Calculated properties

- a-SiO2 with OH coverage of 4.1 nm⁻², C atom (in C7H18NSi, which has no bond to the surface; bonded to 2 H and 2 C; one of 2 alike) of reacted trimethyl(pyrrolidino)silane (turned into C7H18NSi (with H from the slab, with no bond to the surface)), θ = 0.69 nm⁻²: r²SCAN+rVV10 (remark: one small patch, and a learned potential made the glass; the surface is metastable, as it has a lower form; other products may be lower) C-H bond distance 1.09 angstrom, smallest bond length d(C–C) 1.52 angstrom, upper end of the C–C bond-length range 1.53 angstrom, height above the topmost non-hydrogen atom of the adsorbate-free surface -0.6 angstrom
- pristine Ru(0001), C atom (bonded to H, N and C, and to Ru of the surface; one of 2 alike) of intact adsorbed imidazole, θ = 0.99 nm⁻²: r²SCAN+rVV10 C-H bond distance 1.08 angstrom, C-N bond distance 1.42 angstrom, bond length d(C-C) 1.43 angstrom, d(C–Ru_surf) 2.27 angstrom, height above the topmost non-hydrogen atom of the adsorbate-free surface 2.2 angstrom